Task: estimate the r²SCAN result for PuScSe₂ (R-3m).
Answer: PDOS(E_F) of scandium 3d orbitals per eV per atom of Sc 0.85, PDOS(E_F) of plutonium 6d orbitals per eV per atom of Pu 0.24, PDOS(E_F) of plutonium 5f orbitals per eV per atom of Pu 2.39 and PDOS(E_F) of selenium 4p orbitals per eV per atom of Se 0.076

Q: What does r²SCAN give for VCr2Ir5 (Immm)?
A: The PDOS(E_F) of vanadium 3d orbitals per eV per atom of V is 0.99, the PDOS(E_F) of chromium 3d orbitals per eV per atom of Cr is 0.73 and the PDOS(E_F) of iridium 5d orbitals per eV per atom of Ir is 0.49.

Q: What does r²SCAN give for PtPd₅Y₂ (Pbam)?
A: The PDOS(E_F) of yttrium 4d orbitals per eV per atom of Y is 0.33, the PDOS(E_F) of palladium 4d orbitals per eV per atom of Pd is 0.33 and the PDOS(E_F) of platinum 5d orbitals per eV per atom of Pt is 0.50.

Task: estimate the r²SCAN result for In₃Co₂Ti₃ (P-62m).
Answer: PDOS(E_F) of titanium 3d orbitals per eV per atom of Ti 0.73, PDOS(E_F) of cobalt 3d orbitals per eV per atom of Co 0.37, PDOS(E_F) of indium 5s orbitals per eV per atom of In 0.017 and PDOS(E_F) of indium 5p orbitals per eV per atom of In 0.22

Q: What does r²SCAN give for Pt₅Pd₅Zr₂ (C2/m)?
A: The PDOS(E_F) of zirconium 4d orbitals per eV per atom of Zr is 0.25, the PDOS(E_F) of palladium 4d orbitals per eV per atom of Pd is 0.56 and the PDOS(E_F) of platinum 5d orbitals per eV per atom of Pt is 0.55.

Task: estimate the r²SCAN result for Ru₂Ni₂La₃P₄ (P-3m1).
Answer: PDOS(E_F) of lanthanum 5d orbitals per eV per atom of La 0.81, PDOS(E_F) of lanthanum 4f orbitals per eV per atom of La 0.083, PDOS(E_F) of nickel 3d orbitals per eV per atom of Ni 0.47, PDOS(E_F) of ruthenium 4d orbitals per eV per atom of Ru 0.93 and PDOS(E_F) of phosphorus 3p orbitals per eV per atom of P 0.26

Task: estimate the r²SCAN result for Ga₃Ir₄Mg (P4/mmm).
Answer: PDOS(E_F) of iridium 5d orbitals per eV per atom of Ir 0.18, PDOS(E_F) of gallium 4s orbitals per eV per atom of Ga 0.008 and PDOS(E_F) of gallium 4p orbitals per eV per atom of Ga 0.070

Q: What does r²SCAN give for Al₃Cu₄MgLa₂ (P-4m2)?
A: The PDOS(E_F) of lanthanum 5d orbitals per eV per atom of La is 1.40, the PDOS(E_F) of lanthanum 4f orbitals per eV per atom of La is 0.089, the PDOS(E_F) of copper 3d orbitals per eV per atom of Cu is 0.12 and the PDOS(E_F) of aluminum 3p orbitals per eV per atom of Al is 0.71.